According to DFT (r2SCAN), LuSeO3F [P2_1/c, No. 14] has a second-order elastic constant C11 of 233 GPa, a second-order elastic constant C12 of 37.7 GPa, a second-order elastic constant C13 of 33.1 GPa, a second-order elastic constant C22 of 122 GPa, a second-order elastic constant C23 of 36.9 GPa and a second-order elastic constant C33 of 143 GPa. At the DFT (r2SCAN) level, Fe2TiZr [Fm-3m, No. 225] shows an interband contribution to ε_2 at 0.5 eV of 42, an interband contribution to ε_2 at 0.75 eV of 20, an interband contribution to ε_2 at 1 eV of 20, an interband contribution to ε_2 at 1.25 eV of 20, an interband contribution to ε_2 at 1.5 eV of 19 and an interband contribution to ε_2 at 2 eV of 19. At the DFT (r2SCAN) level, LaCmO2Cl2 [P4mm, No. 99] shows an average electron effective mass of 1.10 m_0. According to DFT (r2SCAN), SnOF2 [P21] has a m_e* (DOS) of 0.36 m_0, a N_C (300 K) of 5.4e+18 cm^-3, a CB1–CB2 separation of 2.98 eV, a valence-band hole effective mass of 6.5 m_0, a density-of-states mass m_d* for holes of 9.2 m_0 and a 300 K effective density of valence-band states N_V of 7e+20 cm^-3. According to DFT (r2SCAN), Rh4Ni8Co [C2/m, No. 12] has a second-order elastic constant C11 of 366 GPa, a second-order elastic constant C12 of 176 GPa, a second-order elastic constant C13 of 132 GPa, a second-order elastic constant C22 of 292 GPa, a second-order elastic constant C23 of 191 GPa and a second-order elastic constant C33 of 356 GPa. According to DFT (r2SCAN), Sc4AsSeS2 [P2/m] has a V_zz at the As nucleus of 0.35 ×10²¹ V/m², an electric field gradient asymmetry η at the arsenic nucleus of 0.61, an absolute value of the nuclear quadrupole coupling constant of arsenic of 2.62 MHz, a highest As NQR frequency of 1.39 MHz, a V_zz at the Se nucleus of 1.93 ×10²¹ V/m² and an electric field gradient asymmetry η at the selenium nucleus of 0.00. At the r2SCAN+U+rVV10 shifted to the HSE06 gap level, V2WBr12 [C2/m] shows a calculated optical absorption onset relative to E_g of 0.23 eV, a lowest photon energy with direct absorption coefficient α_dir ≥ 10 μm⁻¹ of 2.18 eV, an optical absorption coefficient for vertical transitions at a wavelength of 589 nm of 4.7 per μm and an ideal solar cell efficiency for a 0.5 μm thick absorber with direct absorption only of 23.1 %. At the r2SCAN+rVV10 shifted to the HSE06 gap level, C24H30F8N2O6 [P-1, No. 2] shows a static index of refraction (electronic only) of 1.61, a high-frequency dielectric constant ε_∞ of 2.61, an index of refraction n for 589 nm light of 1.64, a long-wavelength Δn of 0.207, a birefringence (λ = 589 nm) of 0.237 and a V-number of 31. At the DFT (r2SCAN) level, InCdRbF6 [Imma, No. 74] shows a n(Rb 4p) per atom summed over filled states of 6.0, a VBM-referenced center of mass of the occupied Rb 4p partial DOS of -8.42 eV, a n(Cd 4d) per atom summed over filled states of 9.9, a VBM-referenced center of mass of the occupied Cd 4d partial DOS of -4.88 eV, a n(In 5s) per atom summed over filled states of 0.4 and a VBM-referenced center of mass of the occupied In 5s partial DOS of -5.03 eV. According to r2SCAN+rVV10, Cu2Ba2S3 [C2/m, No. 12] has an absolute value of the nuclear quadrupole coupling constant of copper of 57.1 MHz and a highest Cu NQR frequency of 28.6 MHz. According to DFT (r2SCAN), CrFe3 [Immm] has a reflectance dip wavelength of 520 nm and a reflectance at the local minimum of the reflection spectrum of 54 %. According to DFT (r2SCAN), the 121Sb nuclear gamma resonance (NGR) spectrum of InSc4C2Sb [P-6m2, No. 187] has a δ(Sb) relative to InSb of -0.74 mm/s, an e²qQ for Sb of 15.37 mm/s, a V_zz at the Sb nucleus of -35.1 ×10²¹ V/m² and an electric field gradient asymmetry η at the antimony nucleus of 0.00. According to DFT (r2SCAN), Al2Ir2Co3Ti [P-4m2, No. 115] has an interband contribution to ε_2 at 0.5 eV of 22, an interband contribution to ε_2 at 0.75 eV of 13, an interband contribution to ε_2 at 1 eV of 19, an interband contribution to ε_2 at 1.25 eV of 21, an interband contribution to ε_2 at 1.5 eV of 25 and an interband contribution to ε_2 at 2 eV of 29. At the DFT (r2SCAN) level, Pt2Sc5 [Ibam, No. 72] shows a Sc 3d contribution to N(E_F) in states per eV per Sc atom of 0.91 and a Pt 5d contribution to N(E_F) in states per eV per Pt atom of 0.13. At the DFT (r2SCAN) level, PtY2Si [Amm2, No. 38] shows a second-order elastic constant C44 of 37.9 GPa, a second-order elastic constant C55 of 58.0 GPa and a second-order elastic constant C66 of 61.2 GPa. At the r2SCAN+rVV10 level, TeBr4 [C2/c] shows a convex hull distance ΔE_hull of 0.0 meV atom⁻¹, a cohesive energy of 2.08 eV/atom, a volumetric mass density of 4.45 g cm⁻³ and a ΔH_f (incl. SOC) of -0.390 eV/atom. Experimentally, it has a cohesive energy of 1.76 eV per atom (heats of formation), a density of 4.3 g/cm³ and a formation enthalpy of -190.4 kJ/mol (298.15 K).